Calculated properties

| Formula | Symmetry | Method | Remark | Alloy formation enthalpy from the R3m parent compounds GeTi3O8 and GeSn3O8 [meV atom⁻¹] |
|---|---|---|---|---|
| GeTi2SnO8 | R3m | DFT (PBEsol) | doubtful: the cell and its end members may not have kept one structure | -10.59 |